We ran rev-vdW-DF2 on the band of the O-H stretch of weakly hydrogen-bonded OH bonded to Si (the highest in wavenumber of 3 such; 2 modes per cell) at the reacting site after the step Zr-O-H* + HfCl4 → Zr-O-HfCl3* + HCl (earlier: ZrCl4 binds at O-H and loses Cl as HCl, then H2O replaces the grafted group's Cl with OH, releasing HCl (three times)) on α-cristobalite SiO$_{2}$(101) surface with 4.9 single silanol groups per nm² (simulation cell of 1.6 nm²) (remark: the product may have lower forms) and found that its bond length averaged over the stretching bonds is 0.977 angstrom.